{"formula": "Ca2CrRuO6", "sg": "C2/m", "xc": "r2SCAN+U", "pressure coefficient of the band gap dE_g/dP [meV/GPa]": -5.0, "calculated dE_g/d ln V [eV]": 0.92, "calculated aV (lowest direct gap) [eV]": 1.29, "log-log slope of magnetic moment versus volume": 0.49, "bulk modulus −V(∂P/∂V) [GPa]": 184}
{"formula": "monoclinic C2H5Cu2N5O5S", "sg": "P2_1/c", "xc": "r2SCAN+rVV10", "pressure coefficient of the band gap dE_g/dP [meV/GPa]": 33.5, "calculated dE_g/d ln V [eV]": -1.12, "calculated aV (lowest direct gap) [eV]": -1.13, "log-log slope of magnetic moment versus volume": 0.05, "bulk modulus −V(∂P/∂V) [GPa]": 33.5}
{"formula": "triclinic Sr2Ru7O18", "sg": "P-1", "xc": "r²SCAN", "pressure coefficient of the band gap dE_g/dP [meV/GPa]": -4.6, "calculated dE_g/d ln V [eV]": 0.56, "calculated aV (lowest direct gap) [eV]": 0.63, "log-log slope of magnetic moment versus volume": 0.28, "bulk modulus −V(∂P/∂V) [GPa]": 123}
{"formula": "monoclinic Cu2NiF6", "sg": "C2/m", "xc": "r2SCAN+U", "pressure coefficient of the band gap dE_g/dP [meV/GPa]": -28.9, "calculated dE_g/d ln V [eV]": 2.61, "calculated aV (lowest direct gap) [eV]": 2.73, "log-log slope of magnetic moment versus volume": 0.10, "bulk modulus −V(∂P/∂V) [GPa]": 90.3}
{"formula": "orthorhombic ZrSnO4", "sg": "Cmmm", "xc": "r²SCAN", "pressure coefficient of the band gap dE_g/dP [meV/GPa]": 32.1, "calculated dE_g/d ln V [eV]": -6.60, "calculated aV (lowest direct gap) [eV]": -6.60, "bulk modulus −V(∂P/∂V) [GPa]": 206}
{"formula": "tetragonal Ba2AgCuTe2F2", "sg": "P-4m2", "xc": "r²SCAN", "pressure coefficient of the band gap dE_g/dP [meV/GPa]": -24.9, "calculated dE_g/d ln V [eV]": 1.17, "calculated aV (lowest direct gap) [eV]": 1.17, "bulk modulus −V(∂P/∂V) [GPa]": 46.8}
{"formula": "monoclinic C12H8B2Br2O2", "sg": "P2_1/c", "xc": "r2SCAN+rVV10", "pressure coefficient of the band gap dE_g/dP [meV/GPa]": -210, "calculated dE_g/d ln V [eV]": 2.86, "calculated aV (lowest direct gap) [eV]": 1.11, "bulk modulus −V(∂P/∂V) [GPa]": 13.6}
{"formula": "triclinic ZnAl2Se3S", "sg": "P1", "xc": "r²SCAN", "pressure coefficient of the band gap dE_g/dP [meV/GPa]": 107, "calculated dE_g/d ln V [eV]": -4.97, "bulk modulus −V(∂P/∂V) [GPa]": 46.4}
{"formula": "orthorhombic Ba3Y2O6", "sg": "Pbam", "xc": "r²SCAN", "pressure coefficient of the band gap dE_g/dP [meV/GPa]": -17.5, "calculated dE_g/d ln V [eV]": 1.41, "calculated aV (lowest direct gap) [eV]": 1.08, "bulk modulus −V(∂P/∂V) [GPa]": 80.4}
{"formula": "monoclinic Mg3(PO4)2·8H2O", "sg": "C2/c", "xc": "r2SCAN+rVV10", "pressure coefficient of the band gap dE_g/dP [meV/GPa]": 107, "calculated dE_g/d ln V [eV]": -5.54, "calculated aV (lowest direct gap) [eV]": -5.54, "bulk modulus −V(∂P/∂V) [GPa]": 51.7}
{"formula": "alpha-Ba2ZrF8", "xc": "r²SCAN", "pressure coefficient of the band gap dE_g/dP [meV/GPa]": 29.1, "calculated dE_g/d ln V [eV]": -1.53, "calculated aV (lowest direct gap) [eV]": -1.51, "bulk modulus −V(∂P/∂V) [GPa]": 52.4}
{"formula": "Sr2PtO4", "sg": "I41/acd", "xc": "r²SCAN", "pressure coefficient of the band gap dE_g/dP [meV/GPa]": 22.8, "calculated dE_g/d ln V [eV]": -3.10, "calculated aV (lowest direct gap) [eV]": -3.11, "bulk modulus −V(∂P/∂V) [GPa]": 136}